| Compound | Case | Method | Result |
|---|---|---|---|
| pristine W(110) surface | reaction Me* → CH2* + H* (ligand's decomposition on a metal; following CH4 → Me* + H), 1.13 nm² simulation cell | r2SCAN+rVV10 | R(C-H) in the transition-state geometry, bond broken 1.57 Å; lower bound on the imaginary mode frequency at the first-order saddle point 1106 cm-1 |
| clean GaN(10-10) but for one Si atom in the closest like top site not directly bonded to the site | reaction CH3* + H* → CH4(g) (recombinative desorption) at two bonded surface atoms (Ga-CH3 and N-H), 1.32 nm² simulation cell | r2SCAN+rVV10 | transition-state interatomic distance of the C–H bond made in the reaction 1.37 Å; R(Ga-C) in the transition-state geometry, bond broken 2.18 Å; R(N-H) in the transition-state geometry, bond broken 1.46 Å; lower bound on the imaginary mode frequency at the first-order saddle point 1512 cm-1 |